Computed values

| formula | space group | case | functional | remark | result |
|---|---|---|---|---|---|
| (3NH2 + NH3)/GaN(0001) with one adsorbate on each top-layer Ga | - | C atom (in C5HF6O2, which has no bond to the surface; bonded to 3 F and C; one of 2 alike) of reacted hexafluoroacetylacetone (enol) (split into C5HF6O2 (with no bond to the surface) and H (on N)), coverage 0.95 per nm² | r2SCAN+rVV10 | the slab has an unscreened polarization field; other products may be lower | smallest bond length d(C–F) 1.34 angstrom; max. C-F bond distance 1.36 angstrom; length of the C–C bond 1.54 angstrom; height along the surface normal, measured from the adsorbate-free slab's topmost heavy atom 3.6 angstrom |
| wurtzite AlN | P63mc | Mg on Al's site, net spin 1 μB at charge 0 and 0 μB at charge -1 | HISS | - | ΔQ (0/-1) 1.34 amu^½ Å; largest shift in atomic position between the relaxed 0 and -1 charge states 0.17 angstrom |
| formation of Rh(NH2)2Cl3 from RhCl3 and N2H4 by gas-phase oxidative addition | - | - | transition-state theory with Eckart tunneling on ωB97M-V//ωB97X-D3(BJ) | this method missed its lab check on rates; a ground state's spin is unsure; spin-contaminated; may be far slower at low pressure; the pair may be trapped as a complex | log10(k_∞/cm³ molecule⁻¹ s⁻¹) at 100 °C -16.3; log10(k_∞/cm³ molecule⁻¹ s⁻¹) at 200 °C -15.9; log10(k_∞/cm³ molecule⁻¹ s⁻¹) at 300 °C -15.6; log10(k_∞/cm³ molecule⁻¹ s⁻¹) at 400 °C -15.3 |
| hydroxylated monoclinic ZrO2(-111), with 4.5 bridging OH per nm² | - | C atom (in C12H10Co2O6; bonded to O, C and 2 Co) of reacted dicobalt hexacarbonyl tert-butylacetylene (rearranged), coverage 0.75 per nm² | r2SCAN ΔSCF on r2SCAN+rVV10 geometries | not checked against measurements; other products may be lower | core-level C 1s binding-energy shift (relative to C bonded to O and Co in gaseous CCTBA, a mean over 6 such atoms) -2.06 eV; initial-state part of the C 1s shift (relative to C bonded to O and Co in gaseous CCTBA, a mean over 6 such atoms) -0.41 eV; final-state (screening) part of the C 1s shift (relative to C bonded to O and Co in gaseous CCTBA, a mean over 6 such atoms) -1.65 eV |
| (10-10)-oriented β-Si3N4 with surface concentrations of 4.5 × 10¹⁴ NH2/cm² and 4.5 × 10¹⁴ NH/cm² | - | O atom (in O2; bonded to O; accepting an H bond from N) of reacted O3 (split into H2NO (with NH2 from the slab, with no bond to the surface) and O2 (on Si)), coverage 0.76 per nm² | r2SCAN ΔSCF on r2SCAN+rVV10 geometries | not checked against measurements; other products may be lower | initial-state part of the O 1s shift (relative to O bonded to 2 O in gaseous O3) -7.23 eV |
| amorphous 3:2:1 indium-gallium-zinc oxide | - | 12 Zn atoms, defect-free, quenched sample 8 | r²SCAN | such values missed their lab check; a learned potential made the glass | all-site mean magnitude of C_Q (eQV_zz/h) for ⁶⁷Zn 20.1 MHz; ⁶⁷Zn QCC C_Q (mean magnitude over the 8 atoms with oxygen coordination number 4) 21.8 MHz; ⁶⁷Zn QCC C_Q (mean magnitude over the 4 atoms with oxygen coordination number 5) 16.6 MHz |
| adsorbate-free cubic-phase TaN(100) with structural distortion | - | surface Ta atom (bonded to 5 N, and to F of the adsorbate; 0.5 Å below the adsorbate-free surface's top heavy atom; one of 4 alike) beside reacted SF4 (split into S (on Ta) and 4 × F (on Ta)), coverage 0.65 per nm² | PBEsol ΔSCF on r2SCAN+rVV10 geometries | its lab check passed, but had no case like this; the thin slab distorts; the surface is metastable, as it has a lower form; the slab is probably too thin, so it may be 0.4 eV off; other products may be lower | XPS chemical shift of Ta 4f7/2 from the substrate component 0.30 eV |
| 3C-silicon carbide | - | Si self-interstitial, 3C polytype, charge +3, spin 1/2, about C3v symmetry, nucleus: C with 4 Si at 1.87 to 1.91 Å, 4.73 Å from the atom with the most spin, mean of 3 alike | HSE | the cell is far too small for this state | principal ¹³C hyperfine coupling constant of smallest magnitude 22.6 MHz; intermediate-magnitude principal value of the ¹³C hyperfine tensor 22.6 MHz; largest-magnitude principal value of the ¹³C hyperfine tensor 22.7 MHz; core-polarization correction to the ¹³C Fermi-contact hyperfine coupling 0.65 MHz |